Calculated properties

When Ti2Ta2NbCo5 (P4/mmm) is calculated with PBEsol, the formation enthalpy is -0.24 eV per atom.
When V2AlO4 (Fd-3m) (+2.25% shear strain between [110] and [001]) is calculated with LDA, the DOS within ~0.4 eV of EF is 0.599 states/eV per atom, the energy difference ΔE with respect to the unstrained lattice is 1.158 meV atom⁻¹ and the shear stress component is 1.728 GPa.
We ran MACE-MPA-0 (machine-learned potential) on Fe3Al (Fm-3m) (remark: without LO-TO splitting) and found that its highest-frequency Γ mode without LO–TO splitting is 330 cm-1.
We ran rev-vdW-DF2 on Ga4B2N3P3 (P3m1) and found that its unit cell dimension a is 3.092 Å, its c lattice constant is 19.38 Å, its mass density is 4.508 g/cm3, its average nearest-neighbour interatomic distance is 1.980 Å, its shortest Ga–X distance (X in the first shell) is 1.915 Å and its maximum first-shell Ga–neighbour separation r_max is 2.879 Å.
We ran PBE on Fe6CoPt (P4/mmm) (-3% uniaxial strain along [110]) and found that its atomic volume is 12.2 Å³ per atom.
We ran PET-OMat-S (machine-learned potential) on ordered Cd0.4Zn0.6S0.8Se0.2 (R3m) (-2.4% biaxial strain in the (0001) plane) and found that its energy difference ΔE with respect to the unstrained lattice is 9.071 meV atom⁻¹ and its average in-plane stress (tensile positive) is -2.701 GPa.
We ran GLLB-SC on BaMgF2I2 (Cm) and found that its average electron effective mass is 0.83 m_e.
When PtCuIr (F-43m) is calculated with r2SCAN+rVV10, the DOS within ~0.2 eV of EF is 1.776 states/eV per atom and the average band velocity magnitude at EF is 2.474 10⁵ m/s.
Experimentally, RbBr (Fm-3m) has a density of 3.35 g/cm³ (cubic, 298 K) and a = 6.85 Å. We ran r2SCAN on rock-salt RbBr (Fm-3m) and found that its mass density is 3.305 g/cm3, its average nearest-neighbour interatomic distance is 3.463 Å, its unit cell dimension a is 6.927 Å and its Rb-site bond length averaged over the 6 nearest neighbours is 3.463 Å.
When MnZnO2 (P-6m2) is calculated with PBEsol (remark: not the ground state), the net magnetic moment μ is 1.23 μB per atom.
When delafossite YCuO2 (R-3m) (at 1.5 GPa) is calculated with r2SCAN (remark: doubtful), the mh* (harmonic average over directions) is 2.996 m_e.
When Ag2HCl (R-3m) is calculated with r2SCAN, the atomic volume is 15.4 Å³ per atom.